First-principles data

B₄Al₃Sb₄As₃ (R3m, rhombohedral) / r2SCAN meta-GGA / density: 4.869 g/cm^3 / average nearest-neighbor distance: 2.300 Å / unit-cell parameter a: 3.837 Å / unit-cell parameter c: 67.09 Å / mean bond length between the B site and its 4 nearest neighbours: 2.302 Å
PbHgSn₂Se₄ (Pmmm, orthorhombic) / r2SCAN meta-GGA / density: 7.439 g/cm^3 / average nearest-neighbor distance: 2.948 Å / unit-cell parameter a: 4.217 Å / b lattice parameter: 6.035 Å / unit-cell parameter c: 8.431 Å / mean bond length between the Hg site and its 6 nearest neighbours: 2.939 Å
Sc4Au4CuAg3 (I4mm) / r2SCAN meta-GGA / density: 10.43 g/cm^3 / average nearest-neighbor distance: 2.853 Å / unit-cell parameter a: 4.967 Å / unit-cell parameter c: 17.48 Å / Ag–neighbour distance averaged over the 10 closest atoms: 2.890 Å / Cu–neighbour distance averaged over the 10 closest atoms: 2.860 Å
AgInSeS (I2₁2₁2₁, orthorhombic) / r2SCAN meta-GGA / density: 5.282 g/cm^3 / average nearest-neighbor distance: 2.532 Å / unit-cell parameter a: 5.929 Å / b lattice parameter: 6.094 Å / unit-cell parameter c: 11.61 Å / Se–neighbour distance averaged over the 4 closest atoms: 2.638 Å
La₄Sc₂O₉ (P3̄m1, trigonal) / HSE06 hybrid DFT / density: 5.991 g/cm^3 / average nearest-neighbor distance: 2.273 Å / unit-cell parameter a: 3.777 Å / unit-cell parameter c: 17.71 Å / mean bond length between the Sc site and its 4 nearest neighbours: 2.164 Å
Ca₂SnF₈ (C2/m, monoclinic) / HSE06 hybrid DFT / density: 3.748 g/cm^3 / average nearest-neighbor distance: 2.063 Å / unit-cell parameter a: 9.703 Å / b lattice parameter: 7.376 Å / unit-cell parameter c: 4.572 Å / angle between the a and c axes of the conventional cell: 108.2 °
Sr₄Zr₃PbO₁₂ (Im3̄m, cubic) / r2SCAN meta-GGA / density: 5.882 g/cm^3 / average nearest-neighbor distance: 2.242 Å / unit-cell parameter a: 8.329 Å / mean bond length between the Sr site and its 12 nearest neighbours: 2.945 Å
Ga3SnCN3 (Pm) / r2SCAN meta-GGA / density: 6.299 g/cm^3 / average nearest-neighbor distance: 1.987 Å / unit-cell parameter a: 5.350 Å / b lattice parameter: 3.307 Å / unit-cell parameter c: 5.690 Å / angle between the a and c axes of the conventional cell: 90.28 °